DFT results

DD-PBE0 on HSE06 geometries run on diamond cubic Si (Fd-3m, no. 227), substitutional In impurity adjacent to a substitutional Au impurity (InSi–AuSi), charge -1, spin 1/2, about Cs symmetry, nucleus: Si with 3 Si at 2.32 to 2.36 Å and 1 Au at 2.38 Å, with the most spin, mean of 2 alike (remark: the isotropic part lacks core polarization) finished: isotropic ²⁹Si hyperfine coupling a = -82.2 MHz, axial ²⁹Si hyperfine coupling b (A∥ = a + 2b) = -20.3 MHz
DD-r²SCAN run on m-ZrO2, N in an interstitial position (N(i)), net spin 1 μB at charge 0 and 0 μB at charge -1, in a metastable form at charge 0 (remark: one charge is never the lowest (negative U); such barriers missed their lab check, and real ones can be far lower) finished: classical capture barrier from the configuration-coordinate curves (electron capture at charge 0) = 0.54 eV, Marcus capture barrier (electron capture at charge 0) = 0.38 eV
PBEsol run on Ru (P63/mmc, no. 194), ordered alloy with Cu substituting for 1 of 16 Ru atoms, neutral Ru15Cu cell of symmetry P-6m2 finished: mean lattice constant a (of the host's cell) = 2.687 Å, mean lattice constant c (of the host's cell) = 4.239 Å
harmonic transition-state theory on optB88-vdW//rev-vdW-DF2 run on the reaction SiF3N(CH3)2* → SiF2N(CH3)2* + F* on Si-terminated PtSi(011) (axes b < a < c) (remark: the same calculation in rev-vdW-DF2 missed its lab check on barriers) finished: log10 of the reaction probability per collision from the gas (300 °C) = -2.6
transition-state theory on r²SCAN+rVV10 run on one adsorbed Hf atom on an Ta(100) substrate (remark: this method missed its lab check on barriers) finished: rate per path of hopping in the easiest direction (25 °C) = 5900 s⁻¹, rate per path of hopping in the easiest direction (100 °C) = 290000 s⁻¹, rate per path of hopping in the easiest direction (250 °C) = 2.4e+07 s⁻¹, rate per path of hopping in the easiest direction (400 °C) = 2.8e+08 s⁻¹
r²SCAN+rVV10 run on amorphous SiO2 surface carrying 4.1 × 10¹⁴ OH/cm², band of the O-H stretch of weakly hydrogen-bonded OH bonded to Hf and Si (one mode per cell) at the reacting site before the step (O)2HfCl2* + H2O → (O)2HfCl(OH)* + HCl (earlier: HfCl4 binds at O-H and loses Cl as HCl, then the grafted group loses Cl as HCl to another O-H), 1.5 nm² cell (remark: such values missed their lab check in r2SCAN+rVV10; one small patch, and a learned potential made the glass) finished: harmonic wavenumber = 3645 cm-1, harmonic wavenumber with D in place of H = 2654 cm-1
r2SCAN run on a-In-Zn-O (cation ratio In:Zn = 1:1), O atom (bonded to 4 In; 2.96 Å from the defect) at interstitial H (charge +1; as a hydroxyl; nearest metals Zn at 2.5 Å, In at 2.6 Å, In at 2.6 Å, In at 2.7 Å and In at 3.1 Å) (remark: such values missed their lab check; a learned potential made the glass; includes a lasting rearrangement of the glass) finished: quadrupole coupling C_Q of ¹⁷O = 1.78 MHz, field-gradient asymmetry η = 0.85
optB86b-vdW on r²SCAN geometries run on ZrSi2 (Cmcm, no. 63), solute Pt atoms, rich limits set by the pure elements or spontaneous vacancies, ignoring other compounds (remark: the same calculation in r2SCAN missed its lab check) finished: equilibrium activation energy of diffusion by Si vacancies, from its most stable site (Zr-rich) = 1.98 eV, equilibrium activation energy of diffusion by Si vacancies, from its most stable site (Si-rich) = 2.98 eV